Simulation summary

- V_N carrying 2 extra H atoms near the Si₃N₄ interface with the polar faces of GaN, interface 1, GaN (0001) (Ga face)/amorphous Si₃N₄, d = 1.5 Å into the Si₃N₄: TASK (remark: one site in one model; shallow levels aren't counted; the passivant doesn't stay bonded at the defect; the defect moves or rebonds away from this site) stable charge with the Fermi level at the VBM of GaN 3 e, stable charge with the Fermi level at the CBM of GaN -1 e